Calculated properties

Task: estimate the RPBE//r2SCAN+rVV10 result for the reaction Ca* + 2 F* + Zn(C2H5)2(g) → Ca vacancy + CaF(C2H5)(g) + ZnF(C2H5)(g) at a top Ca atom (originally bonded to 7 F) on CaF2(111) (1.52 nm² cell) (remark: r2SCAN+rVV10 missed its lab check on which materials etch).
Answer: overall ΔE per removed atom 6.34 eV

Task: estimate the PBEsol on HSE06 geometries result for an aluminum substitutional on hafnium neighboring a nitrogen substitutional on oxygen in polar orthorhombic HfO₂ in Pca2₁ (charge +3, spin 1/2, on the O site with 3 Hf at a mean 2.10 Å, about C1 symmetry, nucleus: Hf with 7 O at 2.09 to 2.25 Å, 3.17 Å from the atom with the most spin) (remark: the electron may be partly the host's own; the isotropic part lacks core polarization).
Answer: Hf-177 isotropic HFCC 15.3 MHz and ¹⁷⁷Hf anisotropic hyperfine parameter b (A∥ = a + 2b) 1.57 MHz

Q: What does DFT (r2SCAN) give for an O atom (bonded to 1 Ga and 3 Zn; 2.51 Å from the defect) at an O vacancy with one H 2.2 Å away (charge -1; as H on metal; the missing O was bonded to 2 Ga and 2 Zn; the metals nearest to the vacant site are Ga at 1.4 Å, Ga at 1.6 Å, Zn at 2.1 Å, Zn at 2.6 Å and Zn at 2.7 Å) in amorphous ternary oxide containing gallium and zinc in a mole ratio of 1 to 1 (remark: not checked against measurements; a learned potential made the glass; metals trap two of the electrons; without the cell's charged background, about 0.2 eV higher per unit of positive charge; with the core hole its sign may differ)?
A: The initial-state O 1s core-level shift (CLS) from the mean O binding energy in the defect-free film is 0.39 eV and the O 1s binding energy shift in the initial-state approximation, relative to the same atom without the defect is -0.41 eV.

Task: estimate the DFT (r2SCAN) result for an O atom (bonded to 3 Ga; 2.62 Å from the defect) at an O vacancy holding one H (charge -1; as H on metal; the missing O was bonded to 3 Ga; nearest metals Ga at 2.0 Å, Ga at 2.2 Å, Ga at 2.2 Å, Ga at 3.4 Å and In at 3.5 Å) in amorphous ternary oxide containing indium and gallium in a mole ratio of 1 to 5 (remark: such values missed their lab check; a learned potential made the glass; it may ionize in a larger cell; metals trap two of the electrons, and in HSE06 such forms are almost never as stable as charge +1).
Answer: C_Q (e²qQ/h) of ¹⁷O 5.22 MHz and EFG asymmetry parameter η 0.59

Task: estimate the rev-vdW-DF2 result for a single Nb-for-Ta substitution 3.3 Å under the terminating Si plane of TaSi₂(10-12) (remark: this method missed its lab check on pure metals).
Answer: E_sub (Nb replacing Ta, solid Nb and Ta as references) -0.22 eV and segregation energy relative to the equivalent site 4.2 Å below the surface (negative if this site is favored) 0.01 eV

Task: estimate the HSE06 on r2SCAN+rVV10 geometries result for cerium-doped, cation-deficient Zn₀.₆₇Mg₀.₃₃O, hexagonal BN-like polymorph with planarity enforced, 2.08% dopant and 2.08% compensating vacancies on cation sites (stress-free, one quasi-random Zn30Mg16CeO48 cell) (remark: not checked against measurements).
Answer: ΔE relative to wurtzite 73.8 meV per formula unit

Task: estimate the r2SCAN+rVV10 result for WZ ZnO(0001) between N-terminated MoN(0001) plates with no voltage across them (8 cation planes thick, NiAs-type MoN strained to fit the film, abrupt single-domain model, at the interface that the polarization points away from) (remark: not checked against measurements; an electrode reconstructed).
Answer: number of contacts from film O to electrode N, normalized by interface area 3.7 per nm², shortest O(film)–N(electrode) distance 1.38 Å, average O–N contact length (O in the film, N in the electrode) 1.38 Å, number of contacts from film Zn to electrode N, normalized by interface area 3.7 per nm², shortest Zn(film)–N(electrode) distance 2.26 Å and average Zn–N contact length (Zn in the film, N in the electrode) 2.26 Å

Task: estimate the rev-vdW-DF2 with HSE06 band edges result for a barium substitutional on hafnium in ordered Hf₀.₅Zr₀.₅O₂ in Cmmm (with the pure elements as reservoirs) (remark: not converged with the cell's size; not checked against measurements).
Answer: formation energy (E_F = E_g/2) 5.44 eV and favoured charge state with the Fermi energy at the middle of the band gap -2 e

Q: What does PBE0-D3(BJ)//ωB97X-D3(BJ) give for the homogeneous gas reaction in which Ru(PF₃)₄ oxidatively adds CH₄ to afford RuH(CH₃)(PF₃)₄ (remark: the same calculation in ωB97M-V missed its lab check on transition metals' reaction enthalpies)?
A: The H(products) − H(reactants) at 298 K is -68.4 kJ/mol.

Task: estimate the r2SCAN-D4//ωB97X-D3(BJ) result for the gas-phase dissociative electron attachment e⁻ + WCl5(OSiMe3) → WCl5 + OSiMe3⁻ (remark: not checked against measurements).
Answer: thermodynamic threshold energy at 0 K 0.91 eV

Q: What does G0W0@ωB97X-D3(BJ)//ωB97X-D3(BJ) give for gaseous Zr(vinyl)(OMe)3 (name: trimethoxo(vinyl)zirconium) (remark: not checked against measurements)?
A: The negative of the energy of occupied level 7 relative to vacuum, counted from the highest, degenerate levels grouped is 14.8 eV, the negative of the energy of occupied level 8 relative to vacuum, counted from the highest, degenerate levels grouped is 15.1 eV, the negative of the energy of occupied level 9 relative to vacuum, counted from the highest, degenerate levels grouped is 15.3 eV, the negative of the energy of occupied level 10 relative to vacuum, counted from the highest, degenerate levels grouped is 15.4 eV, the negative of the energy of occupied level 11 relative to vacuum, counted from the highest, degenerate levels grouped is 15.4 eV and the negative of the energy of occupied level 12 relative to vacuum, counted from the highest, degenerate levels grouped is 17.9 eV.

Q: What does ωB97M-V//r2SCAN+rVV10 give for dicobalt hexacarbonyl tert-butylacetylene adsorbed on bare Cu2O(111) (coverage 0.81 per nm², intact) (remark: not checked against measurements; partly dissociated, with a bond stretched by over 18%; the surface is metastable, as it has a lower form; a bond of the surface opens)?
A: The E_ads (negative for stable adsorption) is -0.79 eV.

Q: What does hybrid DFT (HSE06) give for a manganese substitutional on gallium in wurtzite GaN (charge +1, spin 3/2, about Cs symmetry, nucleus: Mn with 4 N at 1.87 to 1.91 Å, part of the defect and with the most spin)?
A: The Voronoi spin population of the atom is 3.109 electrons, the PAW-sphere s spin population of the atom is 0.022 electrons, the p contribution to the site's PAW-sphere spin magnetisation is 0.026 electrons and the N_d↑ − N_d↓ in the atom's PAW sphere is 3.010 electrons.

Q: What does ωB97M-V//r2SCAN+rVV10 give for the reaction Mn* + 2 Cl* + H2O(g) → Mn vacancy + MnCl(OH)(g) + HCl(g) at a top Mn atom (originally bonded to 5 Cl) on MnCl2(10-14) (1.58 nm² cell) (remark: r2SCAN+rVV10 missed its lab check on which materials etch)?
A: The overall ΔE per removed atom is 3.99 eV.

Q: What does ωB97M-V/SMD//B3LYP-D4 give for Si-H oxidation of SiH₃-H by ClO⁻(aq) (3 further explicit waters, etchant at 1 mol/L, multistep oxidation) (remark: this method missed its lab check; no saddle was found, so a constrained structure stands in for it)?
A: The electronic energy ΔE of the first TS (formation of the silicon-oxygen bond) with the isolated reactants as zero is 6.4 kJ/mol.

Q: What does transition-state theory on PBEsol give for a single Zn adatom at an A step (with a square microfacet) of Rh(111) (remark: the same calculation in r2SCAN+rVV10 missed its lab check on barriers; only a scale, as the barrier is under 3 kT)?
A: The on-terrace surface-diffusion hopping rate per path at 250 °C is 1.6e+11 s⁻¹ and the on-terrace surface-diffusion hopping rate per path at 400 °C is 2.8e+11 s⁻¹.